First-principles data

Task: estimate the r2SCAN molecular dynamics result for the recoil ejection of ZnF from the surface of originally bare wurtzite ZnO(10-10) on which O has been replaced by 2 F at 4.5 per nm² (ZnF (bridging ligands included) given a 7.219 eV kick normal to and out of the surface, 1 Zn-O, 4 Zn-F and 1 F-Zn bonds to the surface, Zn lying 0.88 Å below the top atom, 1.34 nm² lateral cell, 0 K, one MD run, desorbing fragment = kicked atoms with retained ligands, minus any that broke loose) (remark: may be off, as the trajectory didn't conserve energy well).
Answer: force pulling the departing fragment back (at 129.2 fs) 1.18 eV/Å, force pulling the departing fragment back (at 164.12 fs) 0.12 eV/Å, force pulling the departing fragment back (at 199.18 fs) -0.36 eV/Å and force pulling the departing fragment back (at 235.18 fs) 0.12 eV/Å